Calculated properties

When the band of the antisymmetric deformation of SiH3 bonded to O (2 modes per cell) at the reacting site after the step O-H* + SiH3(NiPr2) → O-SiH3* + HNiPr2 on a-SiO2 surface at a coverage of 4.1 OH/nm² (A_cell = 1.5 nm²) is calculated with rev-vdW-DF2 (remark: such values missed their lab check in r2SCAN+rVV10; one small patch, and a learned potential made the glass; the product may have lower forms), the harmonic wavenumber (intensity-weighted mean) is 923 cm-1.